Formula & Symmetry & Functional & Formation energy from the elements [eV/atom] \\
\hline
Mg13Ag3 & P-6m2 & r²SCAN & -0.08 \\
1T-HfTe2 & P-3m1 & r²SCAN+rVV10 & -0.98 \\
CuAl2-type iron digermanide & - & r²SCAN & 0.09 \\
ZrH₂As₂O₆ & P3̄m1 & r²SCAN+D4 & -1.69 \\
Co7Ni & Fm-3m & r²SCAN & 0.01 \\
TlTaSe3 & Pnma & HSE06+D3 & -0.71 \\
erbium palladium germanide (Er₃PdGe₃) & C2/m & r²SCAN & -1.00 \\
intermetallic K₂Pt₂Sn & C2/c & r²SCAN+rVV10 & -0.35 \\
intermetallic TiTa₄W₃ & Pmmm & GGA-PBEsol & -0.06 \\
titanium aluminum germanide (Ti₄AlGe₇) & I4̄m2 & GGA-PBEsol & -0.54 \\
lanthanum gallium titanium oxide (La₈Ga₂Ti₂O₁₉) & P1̄ & r²SCAN & -3.45 \\
intermetallic ZrOs & Pm3̄m & r²SCAN & -0.62 \\